Task: estimate the r2SCAN+rVV10 on rescaled rev-vdW-DF2 geometries result for Si substituting for one Ni atom at a depth of 4.2 Å in Al/Ni-terminated NiAl(110) (remark: the same calculation in rev-vdW-DF2 missed its lab check on pure metals).
Answer: substitution energy (Si taken from solid Si, Ni returned to ferromagnetic solid Ni) 2.22 eV